Computed values

Within HSE, the (11-20) surface of Zn4InGaO7 (space group P63/mmc) (ending in Zn4InGaO7 over Zn4InGaO7, from the bulk band edges) is found to have an electron affinity of 4.10 eV.

Within HSE, Al on Ga's site next to N on O's site in β-Ga2O3 (space group C2/m) is found to have a total magnetic moment in charge state +1 of 0 Bohr magnetons, a total magnetic moment in charge state 0 of 1 Bohr magnetons and a total magnetic moment in charge state -1 of 0 Bohr magnetons.

Cl at the O position in AuSbO3 (space group C2/m, #12) (4i site, fractional coordinates 0.45, 0, 0.68, in equilibrium with the competing phases the host would decompose into) was studied in r²SCAN with HSE06 band edges (remark: further charges may be stable; The perfect crystal gains by a distortion that a defect or a carrier set off in another calculation, so it is probably unstable at 0 K, and these numbers are for the undistorted form), where its formation energy (E_F = E_g/2) equals 2.96 eV.

Within r²SCAN+rVV10, Sn2(SO4)F2·H2O (space group P21/c) is found to have a formation energy per atom of -1.65 eV/atom.

Within HSE, the (11-20) ZnHf(SO4)3 surface (space group R3c, #161) (terminated by 4 O, with S and S beneath, from the bulk band edges) is found to have an electron affinity of 4.14 eV.

Li at the Ca position in CaCdSn2Se4 (space group P2/m, #10) (growth conditions giving the lowest defect formation energy) was studied in r²SCAN+rVV10 with HSE06 band edges, where its formation energy (E_F = E_g/2) equals -0.11 eV.

Within HSE, Si at the vanadium position in ZnV2O6 (zinc metavanadate) (space group Pbcn, #60) is found to have an ε(0/-1) − E_v of 1.34 eV and an E_c − ε(0/-1) of 2.16 eV.

Within HSE, a vacancy on the Pd sublattice in Sr3ZnPdO6 (space group R-3c, #167) (remark: further charges may be stable) is found to have an ε(+2/+1) − E_v of 0.25 eV, an E_c − ε(+2/+1) of 3.57 eV, an ε(+1/0) − E_v of 0.95 eV, an E_c − ε(+1/0) of 2.87 eV, an ε(0/-2) − E_v of 1.39 eV and an E_c − ε(0/-2) of 2.43 eV.

Within r²SCAN+rVV10, the (10-11) ordered HgTe0.2Se0.8 surface (space group P3m1, #156) (Te-terminated, with Hg, Te and Hg beneath) is found to have an electron work function of 5.12 eV.

the (10-14) Eu2PI surface (space group R-3m, #166) (Eu-terminated, with PI beneath) was studied in r²SCAN+rVV10, where its γ_surf equals 0.59 J m-2.

Within r²SCAN with HSE06 band edges, N vacancy in Ca4(CN2)N2 (space group Pnma) (site 4c at 0.5 0.25 0.62, in the growth that favours it most) (remark: further charges may be stable) is found to have a defect formation energy at the valence band maximum (q = +2) of -1.76 eV and a defect formation energy at the valence band maximum (q = +1) of -0.60 eV.

Within r²SCAN with HSE06 band edges, Pb on Bi's site in Ba2BiTaO6 (space group C2/m) (remark: The perfect crystal gains by a distortion that a defect or a carrier set off in another calculation, so it is probably unstable at 0 K, and these numbers are for the undistorted form) is found to have an emission bandwidth at 300 K for electron capture by a center of charge 0 of 0.67 eV.

Within HSE, the (001) ZnInGaSe4 surface (space group I-4, #82) (terminated by half a layer of In, with 2 Se beneath, from the bulk band edges) is found to have a VBM depth below vacuum of 5.97 eV.

Within r²SCAN+rVV10, the (101) kesterite-type Cu2ZnGeTe4 surface (Te-terminated, with Zn beneath and, on the other side, Cu-terminated, with Te, Cu, Te and Ge beneath) is found to have an average surface energy of the two slab faces of 0.54 J m-2 and a half the trace of the mean surface stress tensor (tensile positive) of 0.1 N/m.

Within r²SCAN, a neutral vacancy on the vanadium sublattice in LiVS2 (lithium vanadium disulfide) (space group P-3m1, #164) (V-rich chemical potentials) is found to have a formation enthalpy of 4.09 eV.

Within r²SCAN, the (001) Ba2RuO2Se2 surface (space group C2/m, #12) (BaSe-terminated, with O beneath) is found to have a Δz of surface Se (positive away from the slab center) of 0.01 angstrom and a Δz of surface Ba (positive away from the slab center) of -0.09 angstrom.

the (011) K6ZnBi5 surface (space group Pmmn, #59) (K-terminated, with KBi and K beneath) was studied in r²SCAN+rVV10, where its electron work function equals 2.06 eV.

BaGdCo2O5 (space group P4/mmm) was studied in r²SCAN+U, where its calculated band gap equals 0.00 eV.

Within r²SCAN, the (010) surface of NaLiCO3 (lithium sodium carbonate) (space group P1, #1) (Na-terminated, with Na and O beneath, from the bulk band edges) is found to have an electron affinity of -0.52 eV.

Within r²SCAN, the (11-1) YAgW2O8 surface (space group C2/m, #12) (Ag-terminated, with half a layer of O, half a layer of O and O beneath) is found to have a Δz of surface Ag (positive away from the slab center) of -0.41 angstrom.

A neutral vacancy on the Ti sublattice in δ′-dititanium nitride (Ti-rich chemical potentials) was studied in r²SCAN, where its unrelaxed defect formation energy equals 4.16 eV and its total moment difference (final − initial) equals 0.0 Bohr magnetons.

Diffusion of interstitial Hf in GaP (gallium phosphide) (charge state 0, unpaired electrons: 2) was studied in r²SCAN, where its migration barrier for 3D diffusion equals 1.22 eV.

Ca on Hf's site in Ca6HfO8 (space group Fm-3m) was studied in r²SCAN with HSE06 band edges (remark: further charges may be stable), where its emission bandwidth at 300 K for electron capture by a center of charge -1 equals 0.58 eV.

Within r²SCAN, the (100) surface of Pb2O3 (lead sesquioxide) (space group P21/c, #14) (Pb-terminated, with O and O beneath, from the bulk band edges) is found to have a VBM depth below vacuum of 5.61 eV.

Cl at the S position in MgMo3S4 (space group P-1, #2) (Wyckoff 2i, at 0.21 0.67 0.2 in direct coordinates) was studied in r²SCAN with HSE06 band edges, where its number of unpaired electrons per defect of charge +1 equals 0.00 and its number of unpaired electrons per defect of charge 0 equals 1.

NiCoMnS3 (space group P21/m, #11) was studied in r²SCAN+rVV10, where its formation energy per atom equals -0.54 eV/atom.

La on Ca's site in CaV2O6 (space group C2/m) was studied in r²SCAN with HSE06 band edges, where its ε(+1/0) − E_v equals 3.45 eV and its E_c − ε(+1/0) equals 1.05 eV.

the (001) TiCuGa2 surface (space group P4/mmm, #123) (terminated by half a layer of Ga, with TiCu beneath) was studied in r²SCAN, where its Δz of surface Ga (positive away from the slab center) equals -0.28 angstrom.

Within r²SCAN, the (201) Tm2Cu2In surface (space group P4/mbm, #127) (Cu-terminated, with Tm beneath) is found to have a γ_surf of 1.23 J m-2.

A small electron polaron in SrCaSi (space group Pnma, #62) was studied in r²SCAN (remark: no self-trapped carrier was found), where its trapping energy equals 0.00 eV.

Within HSE, the (213) surface of YPS4 (yttrium thiophosphate) (space group I41/acd, #142) (terminated by S (out of PS), with 2 S (out of Y2S2), S, 2 S, 2 Y (out of Y2S2), P (out of PS) and P3S3 beneath, from the bulk band edges) is found to have an electron affinity of 3.94 eV.

A dilute Al dopant in C14 TiFe2 was studied in r²SCAN (remark: it replaces Fe; with a chemical potential of -0.18 eV for the replaced atom), where its solution energy referenced to the solute's elemental chemical potential equals -0.66 eV.